gaseous GaF3(CO), name: carbonyltrifluorogallium by B2GP-PLYP-D3(BJ)//ωB97X-D3(BJ) (remark: not checked against measurements) -> vertical IP 14.09 eV, vertical electron affinity (VEA) 0.09 eV, adiabatic electron affinity (AEA) 1.71 eV, negative-ion vertical detachment energy 2.98 eV
gaseous AlCl2(dmae), name: dichloro(2-dimethylaminoethoxo)aluminium by r²SCAN-D4//ωB97X-D3(BJ) (remark: not checked against measurements) -> vertical IP 9.28 eV, adiabatic ionisation potential (AIP) 8.99 eV
gaseous VF, name: vanadium monofluoride by ωB97M-V//ωB97X-D3(BJ) (remark: not checked against measurements) -> vertical IP 7.37 eV, adiabatic ionisation potential (AIP) 7.32 eV, vertical electron affinity (VEA) 0.91 eV, adiabatic electron affinity (AEA) 0.94 eV, negative-ion vertical detachment energy 0.96 eV
gaseous WCl6, name: tungsten hexachloride by r²SCAN-D4//ωB97X-D3(BJ) (remark: not checked against measurements) -> vertical IP 10.53 eV, adiabatic ionisation potential (AIP) 10.06 eV, vertical electron affinity (VEA) 3.58 eV, adiabatic electron affinity (AEA) 3.84 eV, negative-ion vertical detachment energy 3.88 eV
gaseous GaFBr2, name: dibromofluorogallium by PBE0-D3(BJ)//ωB97X-D3(BJ) -> vertical IP 10.95 eV
gaseous SbH2Et, name: ethyldihydridoantimony by r²SCAN-D4//ωB97X-D3(BJ) (remark: not checked against measurements) -> vertical IP 8.86 eV, adiabatic ionisation potential (AIP) 8.44 eV
gaseous Mo(NtBu)2F2, name: bis(tert-butylimido)difluoromolybdenum by ωB97M-V//ωB97X-D3(BJ) (remark: not checked against measurements) -> vertical IP 8.95 eV, adiabatic ionisation potential (AIP) 8.23 eV, vertical electron affinity (VEA) 0.22 eV, adiabatic electron affinity (AEA) 1.30 eV, negative-ion vertical detachment energy 2.01 eV
gaseous ZrCl2Br, name: bromodichlorozirconium by ωB97M-V//ωB97X-D3(BJ) -> vertical IP 8.03 eV